Calculated properties

- ordered Hf$_{0.5}$Zr$_{0.5}$N (P$\bar{6}$m2, No. 187): PBE lattice constant a 3.173 Å, unit-cell parameter c 5.473 Å, density ρ 10.36 g/cm^3, avg. NN distance r$_{NN}$ 2.281 Å, minimum nearest-neighbour distance 2.276 Å
- TiTaWMo (Cmm2, No. 35), (010) face, 6.8 Å thick layer: SevenNet-l3i5 (machine-learned potential) surface energy per unit area 2.13 J m⁻²
- HfTiN (Cmmm, No. 65), V$_{N}^{0}$ center (next to 2 Hf and 4 Ti), 24 atoms per supercell, pure elements as reference: LDA (remark: doubtful: it includes the strain energy of another functional's geometry) energy of formation 5.51 eV
- β-Ga2O3 (C2/m), (100) surface, 17.9 Å film: PBEsol avg. NN distance r$_{NN}$ 1.868 Å, slab thickness d between the centres of the outermost atoms 16.07 Å, minimum nearest-neighbour distance 1.831 Å
- CuAu-type In$_{0.5}$Ga$_{0.5}$As: PBEsol lattice constant a 4.145 Å, unit-cell parameter c 5.911 Å, density ρ 5.467 g/cm^3, avg. NN distance r$_{NN}$ 2.513 Å, average distance from As to its 4 nearest neighbors 2.547 Å
- hexagonal Na3P (P63/mmc), (0001) surface, 8.8 Å film: PBE avg. NN distance r$_{NN}$ 2.908 Å, slab thickness d between the centres of the outermost atoms 7.242 Å, minimum nearest-neighbour distance 2.870 Å
- GeSi2N4 (P21/m), (010) surface, 7.4 Å film: LAK (remark: doubtful: it includes the strain energy of another functional's geometry) surface energy per unit area 2.69 J m⁻²
- In$_3$P$_2$Sb (Imm2, No. 44), (010) face, 19.4 Å thick layer: RPBE+D3 valence band maximum below the vacuum level 4.49 eV